Calculated properties

PW6B95-D3(BJ)//ωB97X-D3(BJ) run on reactant complex of the gas-phase protolysis Cu(acac)2 + HCOOH → Cu(HCOO)(acac) + Hacac, doublet; Hacac: acetylacetone (enol), acac: acetylacetonate (remark: not checked against measurements) finished: H(298 K) − ΣH(free reactants, 298 K) = -48.5 kJ mol⁻¹
r2SCAN-D4//ωB97X-D3(BJ) run on reactant complex of the gas-phase ligand exchange Ru(EtCp)2 + AlH3 → RuH(EtCp) + AlH2(EtCp), singlet state (remark: not checked against measurements) finished: H(298 K) − ΣH(free reactants, 298 K) = -45.7 kJ mol⁻¹